Calculated properties

When NiAs-type ScTe (P63/mmc) (+1% biaxial strain in the (11-20) plane) is calculated with HISS, the density of states within about 0.2 eV of the Fermi level is 0.464 states/eV per atom, the mean Fermi velocity is 5.037 10⁵ m/s, the energy relative to the unstrained cell is 2.032 meV/atom and the mean in-plane stress, positive in tension is 1.274 GPa.
When MgLu2Al7 (P-4m2) is calculated with WC (remark: doubtful), the density of states within about 0.2 eV of the Fermi level is 0.377 states/eV per atom.
We ran SCAN on Ni2STe (#115) (at the lattice parameters of Cu2STe) and found that its density of states within about 0.2 eV of the Fermi level is 1.127 states/eV per atom and its mean Fermi velocity is 3.626 10⁵ m/s.
When Nb4Mo3Ru (#47) is calculated with PBEsol, the density of states within about 0.2 eV of the Fermi level is 0.583 states/eV per atom, the shear modulus (Hill average) is 98.77 GPa, the Young's modulus (Hill average) is 260.5 GPa, the Poisson's ratio (Hill average) is 0.319, the longitudinal speed of sound in a polycrystal is 6.151 km/s and the transverse speed of sound in a polycrystal is 3.171 km/s.
We ran r2SCAN+SOC on W2Ru (#123) (at the lattice parameters of Ta2Ru) and found that its density of states within about 0.2 eV of the Fermi level is 1.294 states/eV per atom.
We ran HISS on BiCuO4 (#65) ((001)-plane biaxial strain: +0.5%) (remark: doubtful: it relaxed to a cell whose proportions differ from the given one's by over 8%) and found that its density of states within about 0.2 eV of the Fermi level is 0.150 states/eV per atom, its energy relative to the unstrained cell is 0.569 meV/atom and its mean in-plane stress, positive in tension is 1.588 GPa.
We ran LDA on Y3AsTe2 (#164) ((0001)-plane biaxial strain: +0.75%) and found that its density of states within about 0.2 eV of the Fermi level is 0.429 states/eV per atom, its energy relative to the unstrained cell is 0.956 meV/atom and its mean in-plane stress, positive in tension is 0.729 GPa.
When Nb2Ga (#189) is calculated with r2SCAN, the density of states within about 0.2 eV of the Fermi level is 0.586 states/eV per atom.
We ran HSE06 on Ca2AuCu3 (Cm) (on the lattice of Ca2AuZn3) and found that its density of states within about 0.2 eV of the Fermi level is 0.335 states/eV per atom.
When YBaCuFeO5 (#99) (uniaxially strained by +2% along [001], zero transverse strain) is calculated with PBEsol (remark: not the ground state), the density of states within about 0.2 eV of the Fermi level is 0.214 states/eV per atom, the spin polarisation near the Fermi level is -14.89 %, the largest spin moment on one atom is 3.282 μB, the energy relative to the unstrained cell is 1.673 meV/atom and the uniaxial stress, positive in tension is 2.018 GPa.
We ran LDA on IrRhZn4Si2 (#187) and found that its density of states within about 0.2 eV of the Fermi level is 0.178 states/eV per atom.
When SrMgLa2 (#225) is calculated with r2SCAN, the density of states within about 0.2 eV of the Fermi level is 0.935 states/eV per atom, the mean Fermi velocity is 3.643 10⁵ m/s, the Drude plasma energy (mean over directions) is 3.028 eV and the resistivity times mean free path, ρλ (mean over directions) is 20.88 10⁻¹⁶ Ω m².
We ran optB88-vdW on V4GaGe (#123) and found that its density of states within about 0.2 eV of the Fermi level is 0.774 states/eV per atom.
We ran BEEF-vdW on VNiSi (Imma) (on the lattice of NbNiSi) and found that its density of states within about 0.2 eV of the Fermi level is 0.966 states/eV per atom.
We ran rVV10 on ScGe2InSe5 (#156) (at the lattice parameters of ScGe2BiSe5) and found that its density of states within about 0.2 eV of the Fermi level is 0.380 states/eV per atom.
We ran LDA on YCuZn (#63) (at the lattice parameters of YPdZn) and found that its density of states within about 0.2 eV of the Fermi level is 0.687 states/eV per atom.
When TaWS3Te (#156) is calculated with TASK, the density of states within about 0.2 eV of the Fermi level is 0.398 states/eV per atom.
We ran r2SCAN on BaCaCu4Si4 (#65) (at the lattice parameters of BaCaAu4Si4) and found that its density of states within about 0.2 eV of the Fermi level is 0.375 states/eV per atom.
When Ti2Si2TeSe (P4mm) (on the lattice of Zr2Si2TeSe) is calculated with r2SCAN-L (remark: doubtful: a control may not isolate what it is meant to, or may not be quite as described), the density of states within about 0.2 eV of the Fermi level is 0.304 states/eV per atom.
We ran LDA on Sc2RuIr (#123) and found that its density of states within about 0.2 eV of the Fermi level is 0.385 states/eV per atom and its mean Fermi velocity is 6.752 10⁵ m/s.
When ZrPt (#51) (at the lattice parameters of TiPt) is calculated with LDA, the density of states within about 0.2 eV of the Fermi level is 0.707 states/eV per atom and the mean Fermi velocity is 4.904 10⁵ m/s.
We ran HSE06 on TiIr (#65) ((001)-plane biaxial strain: -1.5%) and found that its density of states within about 0.2 eV of the Fermi level is 0.359 states/eV per atom, its mean Fermi velocity is 4.047 10⁵ m/s, its energy relative to the unstrained cell is 11.97 meV/atom and its mean in-plane stress, positive in tension is -8.775 GPa.
We ran AM05 on Ag2Fe2SeTe3 (#5) (remark: not the ground state) and found that its density of states within about 0.2 eV of the Fermi level is 1.337 states/eV per atom, its spin polarisation near the Fermi level is -47.55 % and its largest spin moment on one atom is 3.098 μB.
We ran r2SCAN on CaScS2 (#123) (at the lattice parameters of CaYS2) and found that its density of states within about 0.2 eV of the Fermi level is 0.416 states/eV per atom, its mean Fermi velocity is 5.436 10⁵ m/s, its Drude plasma energy (mean over directions) is 4.068 eV, its Drude plasma energy (in the basal plane) is 4.138 eV, its Drude plasma energy (along c) is 3.925 eV and its resistivity times mean free path, ρλ (mean over directions) is 17.31 10⁻¹⁶ Ω m².